Simulation summary

According to r2SCAN, a V_N carrying 2 extra F atoms near the Al₂O₃/GaN(0001) heterointerface (d = 0.9 Å into GaN, interface 2: N-polar GaN(0001̄)/Al₂O₃) (remark: one site in one model; shallow levels aren't counted; includes a wider rearrangement of the stack; its depth differs with its charge) has a stable charge across the gap of GaN of 1 e.
At the HISS level, a •N≡Ga3 dangling bond with an added H, near the interface of Si₃N₄ on GaN(11̄00) (in the GaN, 1.1 Å away from interface 2) (remark: one site in one model; shallow levels aren't counted; a lower structure may be missing) shows a stable charge across the gap of GaN of 0.00 e.